| Crystal | Space group | System | Theory | Remark | Result |
|---|---|---|---|---|---|
| HfSiO4 | I41/amd | P on Si's site next to Y on Hf's site, charge 0, atom: O with 1 P at 1.53 Å, 1 Hf at 2.21 Å and 1 Y at 2.43 Å, 1.5 Å from the defect | PBEsol ΔSCF on r2SCAN geometries | such values missed their lab check | O 1s binding energy shift with respect to the pristine bulk 0.86 eV |
| amorphous In-Ga-Zn oxide (In:Ga:Zn = 2:3:1) | - | O atom (of a hydroxyl; neighbours In at 2.11 Å (which has 5 O), In at 2.46 Å (6 O), In at 2.51 Å (5 O); H at 0.977 Å; 0.98 Å from the defect) at interstitial H (charge -1; as a hydroxyl; nearest metals In at 2.6 Å, Ga at 2.8 Å, In at 2.9 Å, Ga at 3.0 Å and In at 3.1 Å) | LAK ΔSCF on r2SCAN geometries | a learned potential made the glass; metals trap two of the electrons, and in HSE06 such forms are almost never as stable as charge +1; includes a lasting rearrangement of the glass; without the cell's charged background, about 0.2 eV higher per unit of positive charge | O 1s binding energy relative to the average for oxygen in the defect-free film 1.34 eV |
| non-crystalline HfO2 layer over a non-crystalline InGaZnO4 underlayer | - | O atom (bonded to 3 Hf at 2.00 to 2.28 Å; 2.4 Å from the defect's centre; 4.5 Å into the amorphous HfO2 from the interface) at an O vacancy (charge +2; 3.7 Å into the amorphous HfO2 from the interface) in a stack | HSE06 ΔSCF | atoms' shifts narrowly missed their lab check; one small model of the interface; includes a wider rearrangement of the stack | E_B(O 1s, with defect) − E_B(O 1s, same atom without defect) 0.71 eV |
| amorphous Al2O3 on amorphous InGaZn4O7 | - | O atom (bonded to 3 Al at 1.73 to 1.86 Å; 2.7 Å from the defect's centre; 4.4 Å into the amorphous Al2O3 from the interface) at an O vacancy with added H (charge +3; 2.6 Å into the amorphous Al2O3 from the interface) in a stack | HSE06 ΔSCF | atoms' shifts narrowly missed their lab check; one small model of the interface; includes a wider rearrangement of the stack; atoms move off their sites; the passivant doesn't stay bonded at the defect | ΔBE(O 1s) vs. the interior mean of defect-free amorphous Al2O3 1.08 eV |